DFT results

Compound	System	Functional	Remark	Common logarithm of k$_{des}$ in s⁻¹ for the molecularly adsorbed species leaving intact at 350 °C	Common logarithm of k$_{des}$ in s⁻¹ for the molecularly adsorbed species leaving intact at 450 °C
methylated amorphous SiO2 (a model of SiOCH), with 2.8 Si-CH3 and 1.4 OH per nm², carrying the product of O-H* + Mo(NtBu)2(NMe2)2 → O-Mo(NtBu)2(NMe2)* + HNMe2	H2 adsorbed, simulation cell cross-section 1.45 nm²	transition-state theory on optB88-vdW//r2SCAN+rVV10	not checked against measurements; one patch of a glass that a learned potential made; the reference surface relaxed to a lower form; the slab may have a lower form	13.1	13.0